Relaxed structures from a DFT study of Cd on Al's site at the Al core of the 30° Shockley partial in AlP (F-43m)

They can include metastable forms and reference structures, such as a clean host or a free molecule. Learned potentials proposed many of the starting structures, and made any amorphous part.

The host after the guest has left (288 Al and 288 P atoms), relaxed in r2SCAN:
576
Lattice="20.7067 -18.9869 0.9243 19.6401 18.9869 -0.847 0 0 15.4947" pbc="T T T"
P 12.067 9.074 -0.364
Al 27.75 9.913 -0.296
P 16.598 5.918 -0.2
P 23.327 5.924 -0.162
Al 18.836 6.704 -0.165
Al 25.549 6.729 -0.217
P 18.82 9.077 -0.182
P 25.529 9.092 -0.221
Al 14.318 9.854 -0.25
Al 21.058 9.87 -0.174
P 14.345 12.237 -0.229
Al 16.598 13.02 -0.154
Al 23.309 13.042 -0.167
P 21.164 2.758 -0.084
Al 16.649 3.544 -0.132
Al 23.382 3.557 -0.106
P 21.071 12.242 -0.142
P 16.657 15.397 -0.07
P 23.353 15.412 -0.093
Al 14.545 0.389 0.031
Al 21.29 0.39 0.036
Al 18.915 16.201 -0.042
P 12.327 -0.399 0.091
Al 25.953 -2.774 0.227
Al 12.472 -2.758 0.255
P 28.295 -6.714 0.372
P 30.559 -3.485 0.368
Al 10.312 -5.88 0.454
Al 30.539 -5.898 0.461
P 10.254 -3.514 0.46
P 8.101 -6.721 0.583
Al 5.957 -2.768 0.698
Al 32.838 -2.799 0.75
P 6.13 -0.399 0.837
Al 3.92 0.399 0.915
P 39.778 -0.409 1.037
P 33.091 -0.413 1.068
Al 37.578 0.402 1.083
P 4.1 2.773 1.157
Al 6.377 3.539 1.226
P 6.422 5.921 1.322
Al 33.37 3.651 1.377
P 33.362 5.994 1.44
Al 31.102 0.646 1.453
Al 8.686 6.667 1.493
P 10.997 2.696 1.608
P 31.127 2.931 1.583
P 13.208 5.9 1.647
Al 28.883 6.778 1.606
P 28.874 9.128 1.622
Al 10.941 9.877 1.552
Al 13.238 3.515 1.721
P 26.674 5.945 1.717
Al 15.452 6.692 1.724
P 15.448 9.072 1.699
Al 24.406 9.877 1.724
P 17.797 2.76 1.822
P 24.507 2.76 1.838
Al 20.025 3.548 1.839
Al 26.705 3.584 1.762
P 19.967 5.918 1.778
Al 22.197 6.712 1.771
P 22.176 9.079 1.76
Al 17.693 9.859 1.752
P 17.714 12.235 1.783
P 24.408 12.24 1.759
Al 19.959 13.03 1.803
P 20.013 15.403 1.883
Al 22.262 16.214 1.864
P 15.714 -0.4 1.97
P 22.441 -0.407 1.979
P 29.122 -0.392 1.978
Al 17.929 0.391 1.954
Al 24.654 0.395 1.963
P 18.09 -16.212 2.116
Al 20.335 -15.414 2.085
P 20.335 -3.558 2.1
Al 15.828 -2.765 2.109
Al 22.565 -2.775 2.11
Al 11.192 0.344 2.058
P 20.394 -13.041 2.163
Al 22.641 -12.254 2.175
Al 15.957 -12.22 2.212
P 15.948 -9.86 2.24
P 22.66 -9.878 2.201
Al 18.182 -9.077 2.198
Al 24.907 -9.102 2.245
P 18.157 -6.711 2.18
P 24.901 -6.721 2.218
Al 13.667 -5.921 2.247
Al 20.39 -5.927 2.168
P 13.613 -3.562 2.184
P 27.115 -3.552 2.202
Al 27.146 -5.939 2.287
Al 29.363 -2.773 2.256
P 29.409 -9.92 2.38
Al 11.464 -9.066 2.352
P 11.44 -6.708 2.364
P 31.666 -6.708 2.429
Al 6.996 -5.941 2.542
Al 9.224 -2.743 2.509
Al 33.926 -5.956 2.622
P 7.012 -3.59 2.62
P 33.972 -3.566 2.701
Al 36.249 -2.793 2.793
P 2.773 -0.396 2.845
Al 7.226 0.389 2.834
Al 0.561 0.4 2.903
P 36.41 -0.412 2.989
Al 34.232 0.445 3.041
P 9.307 -0.503 3.089
P 7.49 2.754 3.178
P 34.399 2.798 3.301
Al 32.247 6.767 3.395
Al 9.79 3.436 3.479
Al 29.976 3.668 3.542
P 9.81 5.847 3.461
P 30.008 6.006 3.53
P 12.065 9.068 3.511
Al 12.053 6.67 3.561
Al 14.313 9.856 3.624
Al 27.75 9.895 3.573
P 14.338 12.243 3.645
P 14.417 2.742 3.688
P 27.816 2.791 3.711
Al 16.649 3.541 3.741
P 16.596 5.914 3.674
P 23.323 5.922 3.708
Al 18.835 6.701 3.709
Al 25.543 6.727 3.657
P 18.818 9.073 3.692
P 25.525 9.087 3.652
Al 21.056 9.866 3.7
P 21.066 12.236 3.733
Al 16.592 13.022 3.718
Al 23.303 13.036 3.709
P 21.162 2.756 3.784
Al 23.376 3.556 3.766
P 16.645 15.401 3.802
P 23.34 15.406 3.788
Al 18.903 16.203 3.827
P 19.084 -0.403 3.894
P 25.777 -0.411 3.926
Al 14.621 0.375 3.923
Al 21.295 0.389 3.893
Al 27.957 0.442 3.886
P 21.432 -16.212 4.015
Al 23.691 -15.423 4.025
P 16.976 -3.562 4.042
Al 19.196 -2.77 4.022
P 12.432 -0.425 3.997
Al 17.003 -15.402 4.066
P 17.045 -13.034 4.139
P 23.752 -13.046 4.111
Al 19.286 -12.245 4.106
P 19.295 -9.874 4.133
Al 21.535 -9.09 4.134
P 21.519 -6.717 4.113
Al 17.029 -5.926 4.114
Al 23.759 -5.94 4.142
P 23.71 -3.565 4.068
Al 12.515 -2.784 4.144
Al 25.945 -2.782 4.109
Al 26.009 -12.272 4.178
P 26.032 -9.888 4.196
Al 14.827 -9.08 4.184
P 14.803 -6.721 4.168
P 28.291 -6.715 4.25
P 12.596 -9.872 4.261
Al 28.285 -9.112 4.296
Al 30.537 -5.907 4.341
P 30.554 -3.493 4.259
Al 10.347 -5.973 4.351
P 10.326 -3.632 4.394
P 8.108 -6.741 4.457
Al 5.938 -2.769 4.58
Al 32.831 -2.791 4.636
P 6.059 -0.397 4.754
Al 3.866 0.403 4.821
P 33.058 -0.4 4.947
P 39.743 -0.405 4.891
Al 37.533 0.403 4.948
P 4.087 2.776 5.043
Al 6.364 3.542 5.11
P 6.416 5.922 5.204
Al 33.359 3.647 5.273
P 33.356 5.991 5.32
Al 8.682 6.666 5.366
Al 10.94 9.875 5.426
Al 31.088 0.647 5.481
P 10.974 2.652 5.477
P 31.113 2.935 5.474
P 13.199 5.878 5.519
Al 28.875 6.771 5.483
P 28.874 9.116 5.491
Al 13.229 3.486 5.59
P 26.665 5.942 5.589
Al 15.445 6.681 5.595
Al 22.199 6.707 5.647
P 15.442 9.063 5.569
P 22.173 9.073 5.634
Al 17.688 9.853 5.624
Al 24.403 9.865 5.6
P 24.398 12.225 5.633
P 17.81 2.76 5.693
P 24.493 2.758 5.71
Al 20.034 3.549 5.713
Al 26.689 3.583 5.651
P 19.97 5.917 5.652
P 17.707 12.23 5.653
Al 19.951 13.025 5.675
Al 22.239 16.21 5.738
P 15.794 -0.412 5.843
P 22.413 -0.412 5.848
Al 17.985 0.394 5.83
Al 24.617 0.392 5.837
P 19.996 15.398 5.752
P 29.09 -0.403 5.859
Al 11.169 0.293 5.897
P 18.075 -16.214 5.992
Al 20.323 -15.415 5.959
P 20.387 -13.042 6.037
Al 22.635 -12.255 6.049
Al 20.386 -5.93 6.042
P 20.329 -3.562 5.973
Al 15.867 -2.778 5.983
Al 22.557 -2.779 5.985
Al 15.952 -12.223 6.09
P 15.944 -9.864 6.115
P 22.655 -9.879 6.075
Al 18.178 -9.08 6.073
Al 24.903 -9.105 6.125
P 18.154 -6.714 6.054
P 24.895 -6.724 6.095
Al 13.693 -5.953 6.12
P 13.664 -3.595 6.055
P 27.105 -3.556 6.083
Al 11.483 -9.133 6.225
P 11.487 -6.797 6.234
Al 27.14 -5.942 6.167
Al 29.353 -2.779 6.151
P 29.407 -9.922 6.255
P 31.664 -6.711 6.306
Al 6.988 -5.975 6.412
Al 9.22 -2.907 6.383
Al 33.92 -5.945 6.498
P 6.981 -3.623 6.495
P 33.959 -3.554 6.586
Al 36.236 -2.787 6.668
P 2.713 -0.4 6.724
Al 0.516 0.404 6.767
Al 7.093 0.385 6.76
P 36.38 -0.407 6.863
Al 34.185 0.433 6.978
P 9.196 -0.607 7.064
P 7.495 2.734 7.055
P 34.384 2.794 7.192
P 9.809 5.843 7.332
Al 32.242 6.753 7.288
Al 9.804 3.436 7.353
Al 29.966 3.675 7.442
P 29.996 6.015 7.404
Al 12.055 6.669 7.431
P 12.063 9.066 7.383
Al 27.748 9.88 7.447
P 16.6 5.916 7.545
Al 25.546 6.717 7.539
P 25.523 9.077 7.527
Al 14.313 9.853 7.494
P 14.338 12.238 7.512
P 14.431 2.745 7.554
P 27.804 2.784 7.579
Al 16.661 3.544 7.609
P 23.324 5.917 7.585
Al 18.838 6.701 7.581
P 18.817 9.073 7.564
Al 21.054 9.863 7.574
P 21.06 12.233 7.605
Al 16.591 13.02 7.589
Al 23.296 13.029 7.582
P 21.167 2.755 7.663
Al 23.383 3.552 7.65
P 16.642 15.396 7.669
P 23.318 15.396 7.657
Al 18.895 16.201 7.699
P 12.503 -0.45 7.773
P 19.095 -0.403 7.789
P 25.727 -0.412 7.786
Al 14.672 0.382 7.753
Al 21.304 0.388 7.783
Al 27.91 0.428 7.752
P 21.419 -16.21 7.888
Al 16.984 -15.405 7.945
Al 23.678 -15.417 7.906
P 16.987 -3.565 7.93
P 23.698 -3.569 7.943
Al 19.205 -2.771 7.904
P 17.038 -13.036 8.016
P 23.746 -13.043 7.987
Al 19.278 -12.246 7.981
P 19.289 -9.875 8.008
Al 21.529 -9.092 8.009
P 21.512 -6.719 7.988
Al 17.035 -5.93 7.995
Al 23.752 -5.942 8.018
Al 12.554 -2.814 7.994
Al 25.931 -2.778 7.987
Al 26.007 -12.28 8.063
P 26.031 -9.894 8.074
Al 14.828 -9.087 8.067
P 14.812 -6.728 8.055
P 28.291 -6.718 8.125
P 30.557 -3.494 8.137
P 12.601 -9.888 8.155
Al 28.283 -9.114 8.171
Al 10.371 -6.077 8.193
Al 30.536 -5.901 8.216
P 10.4 -3.761 8.198
P 8.108 -6.759 8.326
Al 5.906 -2.776 8.454
Al 32.828 -2.734 8.526
P 5.957 -0.406 8.658
Al 3.791 0.414 8.697
P 39.735 -0.408 8.76
Al 37.537 0.401 8.808
P 32.97 -0.359 8.862
P 4.082 2.777 8.916
Al 6.377 3.508 9.001
P 6.421 5.897 9.084
Al 33.31 3.632 9.163
P 33.353 5.984 9.209
Al 8.683 6.659 9.242
P 11.031 2.697 9.343
P 31.082 2.926 9.329
Al 10.939 9.876 9.3
P 9.264 -0.613 9.371
P 13.215 5.906 9.39
Al 28.876 6.776 9.362
P 15.448 9.073 9.441
P 28.874 9.122 9.369
Al 13.267 3.527 9.459
Al 26.716 3.567 9.542
P 19.971 5.918 9.526
P 26.672 5.932 9.469
Al 15.459 6.695 9.468
Al 22.201 6.708 9.522
P 22.176 9.076 9.508
Al 17.692 9.859 9.498
Al 24.407 9.871 9.473
P 17.707 12.233 9.527
P 24.407 12.234 9.502
Al 19.95 13.026 9.549
P 17.807 2.761 9.568
P 24.508 2.757 9.594
Al 20.034 3.548 9.589
P 19.989 15.398 9.625
Al 22.23 16.207 9.612
P 15.763 -0.404 9.726
P 22.422 -0.41 9.74
P 28.999 -0.426 9.655
Al 11.38 0.353 9.671
Al 17.966 0.394 9.711
Al 24.631 0.39 9.728
Al 20.314 -15.412 9.833
P 18.071 -16.215 9.862
P 20.383 -13.041 9.91
Al 22.63 -12.254 9.925
P 22.651 -9.88 9.949
P 18.154 -6.714 9.937
Al 20.386 -5.93 9.921
P 13.66 -3.584 9.939
P 20.33 -3.561 9.856
Al 15.864 -2.77 9.86
Al 22.558 -2.778 9.865
Al 31.052 0.651 9.916
Al 15.944 -12.226 9.97
P 15.944 -9.864 9.999
Al 18.177 -9.08 9.952
Al 24.899 -9.107 9.999
P 24.889 -6.729 9.968
Al 13.689 -5.945 9.998
Al 27.132 -5.946 10.038
P 27.089 -3.57 9.953
Al 29.323 -2.754 9.999
P 29.407 -9.927 10.128
Al 11.482 -9.126 10.114
P 11.484 -6.788 10.129
Al 9.257 -2.904 10.075
P 31.666 -6.711 10.178
Al 6.998 -5.959 10.28
P 7.01 -3.601 10.347
Al 33.925 -5.95 10.365
P 33.978 -3.568 10.441
Al 36.251 -2.788 10.54
Al 7.303 0.311 10.542
P 2.674 -0.405 10.601
Al 0.49 0.408 10.646
P 36.443 -0.416 10.732
Al 34.237 0.375 10.802
P 7.555 2.68 10.922
P 34.387 2.758 11.052
Al 9.837 3.438 11.231
P 9.82 5.845 11.202
Al 32.24 6.775 11.165
Al 30.026 3.699 11.306
P 29.997 6.04 11.289
Al 12.062 6.676 11.305
P 12.067 9.072 11.257
Al 27.751 9.898 11.321
P 14.427 2.756 11.432
P 16.602 5.919 11.42
Al 25.55 6.724 11.409
P 18.82 9.076 11.438
P 25.528 9.086 11.401
Al 14.317 9.856 11.368
Al 21.057 9.868 11.447
P 14.341 12.239 11.386
P 21.165 2.757 11.539
P 27.859 2.765 11.461
Al 16.659 3.546 11.486
Al 23.383 3.553 11.523
P 23.327 5.92 11.46
Al 18.839 6.704 11.456
P 21.065 12.238 11.477
Al 16.593 13.022 11.466
Al 23.302 13.037 11.451
P 16.647 15.398 11.549
P 23.338 15.404 11.519
Al 14.609 0.389 11.631
Al 27.965 0.383 11.627
Al 18.902 16.203 11.579
P 12.414 -0.42 11.675
P 19.078 -0.399 11.672
P 25.755 -0.409 11.684
Al 21.295 0.389 11.664
P 21.417 -16.208 11.758
Al 16.974 -15.414 11.815
Al 23.677 -15.415 11.778
P 16.975 -3.555 11.813
P 23.702 -3.568 11.82
Al 19.196 -2.767 11.783
P 17.041 -13.042 11.889
P 23.747 -13.041 11.86
Al 26.009 -12.28 11.932
Al 19.278 -12.248 11.856
P 19.292 -9.877 11.884
P 26.035 -9.893 11.944
Al 14.827 -9.072 11.945
Al 21.531 -9.091 11.884
P 14.803 -6.711 11.939
P 21.515 -6.719 11.864
Al 17.029 -5.921 11.874
Al 23.754 -5.94 11.891
Al 12.518 -2.784 11.857
Al 25.934 -2.775 11.859
P 12.598 -9.862 12.048
Al 28.286 -9.111 12.043
P 28.297 -6.713 11.994
P 10.334 -3.631 12.033
P 30.569 -3.471 11.989
Al 10.349 -5.973 12.051
Al 30.54 -5.883 12.082
P 8.11 -6.738 12.198
Al 5.932 -2.759 12.316
Al 32.864 -2.768 12.381
P 6.015 -0.391 12.434
Al 3.833 0.406 12.52
Al 31.129 0.652 12.527
P 39.752 -0.408 12.66
Al 37.551 0.398 12.697
P 33.19 -0.434 12.768
P 4.096 2.773 12.776
Al 6.397 3.495 12.851
P 6.428 5.89 12.942
Al 33.345 3.642 13.01
P 33.367 5.993 13.074
Al 8.687 6.66 13.111
P 11.026 2.709 13.228
P 31.139 2.907 13.215
Al 28.879 6.792 13.236
Al 10.94 9.878 13.171
P 9.117 -0.532 13.311
Al 13.256 3.53 13.339
P 13.216 5.911 13.265
P 26.676 5.939 13.34
Al 15.459 6.698 13.343
P 15.45 9.077 13.317
P 28.872 9.141 13.25
Al 24.407 9.875 13.345
P 17.8 2.762 13.445
Al 26.722 3.572 13.378
P 19.969 5.918 13.401
Al 22.199 6.71 13.394
P 22.176 9.077 13.381
Al 17.696 9.862 13.372
P 17.715 12.237 13.401
P 24.405 12.237 13.375
Al 19.96 13.032 13.423
P 24.514 2.761 13.464
Al 20.028 3.548 13.463
P 20.012 15.404 13.5
Al 22.26 16.213 13.482
P 15.71 -0.394 13.607
P 22.427 -0.407 13.616
P 29.209 -0.351 13.572
Al 11.217 0.345 13.58
Al 17.929 0.394 13.587
Al 24.638 0.394 13.599
P 18.077 -16.215 13.732
Al 20.32 -15.413 13.706
P 20.331 -3.558 13.73
Al 15.833 -2.76 13.737
Al 22.56 -2.775 13.738
P 20.389 -13.041 13.784
Al 22.636 -12.252 13.798
Al 15.954 -12.218 13.838
P 22.658 -9.876 13.822
Al 18.181 -9.075 13.824
P 18.156 -6.709 13.809
P 24.903 -6.718 13.839
Al 20.388 -5.927 13.794
P 13.617 -3.552 13.817
P 27.123 -3.545 13.819
P 15.949 -9.858 13.87
Al 24.906 -9.098 13.868
Al 13.668 -5.915 13.874
Al 27.148 -5.929 13.906
Al 29.362 -2.713 13.857
P 29.409 -9.926 13.999
Al 11.465 -9.062 13.989
P 11.443 -6.704 14.008
P 31.666 -6.708 14.047
Al 9.203 -2.753 13.953
Al 33.929 -5.962 14.244
Al 6.993 -5.948 14.152
P 7.002 -3.601 14.216
P 33.983 -3.582 14.324
Al 36.254 -2.791 14.42
Al 7.267 0.361 14.375
P 2.755 -0.399 14.473
Al 0.549 0.402 14.527
P 36.46 -0.418 14.636
Al 34.282 0.429 14.674
P 7.529 2.721 14.806
P 34.414 2.79 14.92
Al 32.244 6.782 15.018
Al 9.818 3.45 15.1
Al 30.004 3.671 15.13
P 9.816 5.856 15.08
P 30.009 6.015 15.153
Al 12.06 6.678 15.181
P 14.414 2.756 15.31
P 27.837 2.792 15.33
Al 27.999 0.434 15.448
P 19.072 -0.399 15.533
P 25.803 -0.403 15.544
P 21.431 -16.21 15.63
Al 23.691 -15.422 15.642
Al 17.005 -15.403 15.688
P 23.754 -13.045 15.731
Al 19.288 -12.243 15.729
P 21.523 -6.715 15.735
Al 17.024 -5.919 15.741
P 16.966 -3.554 15.676
P 23.716 -3.561 15.689
Al 19.189 -2.767 15.651
P 17.051 -13.034 15.76
Al 26.013 -12.278 15.792
P 19.299 -9.872 15.756
P 26.036 -9.892 15.812
Al 14.824 -9.067 15.811
Al 21.538 -9.087 15.756
P 14.796 -6.707 15.801
Al 23.763 -5.935 15.761
P 12.592 -9.851 15.902
Al 28.287 -9.112 15.914
